Q: What does r²SCAN give for Ca$_{5}$ScAu$_{6}$ [#65]?
A: The CIE L* is 72, the redness (a*) is 15, the b* (CIELAB color) is -2 and the chroma C* is 15.

Q: What does r²SCAN give for Ir$_{4}$Au$_{2}$B$_{3}$ [#38]?
A: The CIE L* is 76, the redness (a*) is -2, the b* (CIELAB color) is 1 and the chroma C* is 2.

Q: What does r²SCAN give for PtAu3 [R-3m]?
A: The CIE L* is 83, the redness (a*) is 0.00, the b* (CIELAB color) is 6 and the chroma C* is 6.

Q: What does r²SCAN give for Au2CaGa2Zr [P-6m2]?
A: The CIE L* is 75, the redness (a*) is 0.00, the b* (CIELAB color) is -2 and the chroma C* is 2.

Task: estimate the r²SCAN result for Nb$_{14}$RhZn [#65].
Answer: CIE L* 83, redness (a*) 0.00, b* (CIELAB color) 6 and chroma C* 6

Q: What does r²SCAN give for IrPtZn$_{4}$Ge$_{2}$ [#187]?
A: The CIE L* is 76, the redness (a*) is 1, the b* (CIELAB color) is 0.00 and the chroma C* is 1.

Task: estimate the r²SCAN result for ScTiCu$_{4}$GaAl [#123].
Answer: CIE L* 69, redness (a*) 8, b* (CIELAB color) -2 and chroma C* 8

Task: estimate the r²SCAN result for Sr$_{4}$AlSn$_{3}$ [#25].
Answer: CIE L* 73, redness (a*) -5, b* (CIELAB color) 2 and chroma C* 5